Computed values

AgAl3 [Cmmm], In_Al center (next to 4 Ag and 8 Al), 1 in 24 | BLYP | density of states N(E) averaged over approximately E_F ± 0.4 eV: 0.334 states/eV per atom